Calculated properties

- TiTaSi<sub>4</sub> in F222, neutral missing Ta atom (VTa), 48-atom cell, from the pure elements: r2SCAN ΔE<sub>f</sub> 3.7 eV
- Mo2SeS3 in Cm, sheet, 2 layers: PBE+D3(BJ) (remark: doubtful) CBM depth below vacuum 3.8 eV